Calculated properties

tetragonal CoNi15 (P4/mmm, no. 123) | r²SCAN | local magnetic moment on Co 1.98 Bohr magnetons
monoclinic Na2Ga2Te3Se (C2, no. 5) | r2SCAN+rVV10 shifted to the HSE06 gap | n(0) 2.49 | ε∞ 6.20 | optical constant n at 589 nm 2.74 | birefringence Δn at long wavelengths 0.119 | Δn at 589 nm 0.113 | energy at which direct absorption first reaches 1 per micrometre 2.59 eV
monoclinic Na2CdThS4 (P2/m, no. 10) | r²SCAN | formation energy relative to the convex hull 41 meV atom⁻¹ | cohesive energy per atom 4.22 eV atom⁻¹ | volumetric mass density 4.64 g/cm³ | E_form (SOC) -1.600 eV atom⁻¹
tetragonal ScCrPt4Ga2 (P4/mmm, no. 123) | r²SCAN | net spin moment 0.00 μB per atom
monoclinic Pd4SnGe3 (Pm, no. 6) | r²SCAN | Pd 4d partial density of states at the Fermi level per eV per Pd atom 0.17 | Sn 5s partial density of states at the Fermi level per eV per Sn atom 0.064 | Sn 5p partial density of states at the Fermi level per eV per Sn atom 0.26 | Ge 4s partial density of states at the Fermi level per eV per Ge atom 0.084 | Ge 4p partial density of states at the Fermi level per eV per Ge atom 0.27
cubic Hf2CoNi (Fm-3m, no. 225) | r²SCAN | average volume per atom 15.8 Å³/atom
monoclinic MnGeO2 (P21, no. 4) | r2SCAN+U+rVV10 | formation energy relative to the convex hull 197 meV atom⁻¹ | volumetric mass density 5.11 g/cm³
monoclinic RbCrUO6 (P21/c, no. 14) | HSE | calculated min. direct gap 3.51 eV | calculated band gap including spin-orbit coupling 3.34 eV
LaP5O14 (P1) | r²SCAN | P–O nearest-neighbor distance 1.46 Å | La–O nearest-neighbor distance 2.42 Å
triclinic C20H20S2 (P-1, no. 2) | r2SCAN+rVV10 | Pugh ratio (K/G) 2.90 | longitudinal sound velocity 3.50 km/s | transverse sound velocity 1.70 km/s | average sound speed v_avg 1.91 km/s | θD 270 K | minimum phonon thermal conductivity 0.87 W/(m K)
cubic Sc3MgC (Pm-3m, no. 221) | r²SCAN | unscreened plasma frequency 2.04 eV | √⟨v_F²⟩ 2.70 ×10⁵ m/s | bulk resistivity × electron mean free path 35.2 ×10⁻¹⁶ Ω m² | transport spin polarization Pt -90 %
rhombohedral Rb2CdSnBr6 (R-3, no. 148) | r2SCAN+rVV10 | avg. Bader charge (Rb) 0.87 e | avg. Bader charge (Cd) 1.08 e | avg. Bader charge (Sn) 1.22 e | avg. Bader charge (Br) -0.67 e